## InGaZnO4 (amorphous, low density, 5.24 g/cm³), Ga atom (bonded to 5 O; to 4 O without the defect; 2.96 Å from the defect) at interstitial H (charge -1; as a hydroxyl; nearest metals Zn at 2.7 Å, In at 2.7 Å, Ga at 3.0 Å, Ga at 3.1 Å and In at 3.2 Å)
r²SCAN results
remark: not checked against measurements; a learned potential made the glass; metals trap two of the electrons, and in HSE06 such forms are almost never as stable as charge +1; includes a lasting rearrangement of the glass; without the cell's charged background, about 0.2 eV higher per unit of positive charge; with the core hole its sign may differ
initial-state ΔBE(Ga 1s) vs. the Ga mean in the defect-free film: -0.09 eV
initial-state chemical shift of the Ga 1s XPS binding energy from the same atom's defect-free value: 0.07 eV